| Compound | Method | Remark | Thermochemical onset at 0 K [eV] |
|---|---|---|---|
| gas-phase dissociative electron attachment e⁻ + AlMe(OH)2 → AlMe(OH)⁻ + OH | ωB97M-V//ωB97X-D3(BJ) | not checked against measurements | 4.49 |